- cation-anion co-doped Hf0.5Zr0.5O2 (Gd on 6.25% of metal sites, F on 3.12% of anion sites) in the antipolar orthorhombic Pbca phase, stress-free, Hf15Zr15Gd2O62F2 SQS supercell, one configuration: r²SCAN+rVV10 mean Bader charge of Gd 2.22 e, mean Bader charge of Hf 2.73 e, mean Bader charge of Zr 2.69 e, mean Bader charge of O -1.36 e, mean Bader charge of F -0.82 e
- tetragonal (P42/nmc) Hf0.5Zr0.5O2 with Gd on 12.5% of the cation sites and compensating vacancies on 3.12% of the O sites, clamped to the polar phase's (111) plane at -2% biaxial strain, in its own lowest orientation, one quasi-random Hf14Zr14Gd4O62 cell: r²SCAN+rVV10 (remark: the tetragonal cell is distorted, and is tetragonal only on average; nearer to cubic than to tetragonal) mean Bader charge of Gd 2.21 e, mean Bader charge of Hf 2.73 e, mean Bader charge of Zr 2.69 e, mean Bader charge of O -1.37 e
- polar orthorhombic (Pca21) ZrO2 with Gd on 18.8% of the cation sites and compensating vacancies on 4.69% of the O sites, stress-free, one quasi-random Zr26Gd6O61 cell: r²SCAN+rVV10 (remark: the polar phase is strongly distorted; a more distorted form of the stress-free polar phase is lower) mean Bader charge of Gd 2.19 e, mean Bader charge of Zr 2.68 e, mean Bader charge of O -1.36 e
- Hf0.5Zr0.5O2:Gd (Pca2₁, 6.25% cation-site substitution, 1.56% of O sites vacant for charge balance), (001) film, in-plane biaxial strain +1%, a single quasi-random Hf15Zr15Gd2O63 configuration: r²SCAN+rVV10 mean Bader charge of Gd 2.20 e, mean Bader charge of Hf 2.73 e, mean Bader charge of Zr 2.69 e, mean Bader charge of O -1.36 e